Experimentally, unstrained ZrTiO4 (orthorhombic, Pbcn) has a density of 5.06 g/cm³. When zirconium titanate (I4̄m2, No. 119) (+2% biaxial strain in the (001) plane) is calculated with DFT (PBE), the a-axis length is 3.998 Å, the c is 10.01 Å, the crystal density is 4.215 g/cc, the mean nearest-neighbour (NN) spacing is 2.006 Å, the shortest bond length from Zr to its first coordination sphere is 2.069 Å and the d_max from Zr to its first coordination shell is 2.161 Å.
When CdZn₂O₃ (R3, No. 146) (at 5 GPa) is calculated with DFT (PBEsol), the a-axis length is 5.721 Å, the c is 16.12 Å, the crystal density is 6.348 g/cc, the mean nearest-neighbour (NN) spacing is 1.980 Å and the mean distance between the cadmium site and the 4 closest atoms is 2.152 Å.